Calculated properties

- gaseous SiBr(NMe2)2⁻, singlet, anion of: bromobis(dimethylamido)silicon: ωB97X-D3(BJ) ZPE correction 4.522 eV
- gaseous CF3CHO⁻, doublet, anion of: trifluoroacetaldehyde: ωB97X-D3(BJ) ZPE correction 0.814 eV, ω_min (harmonic) 80 1/cm, highest harmonic frequency 2999 1/cm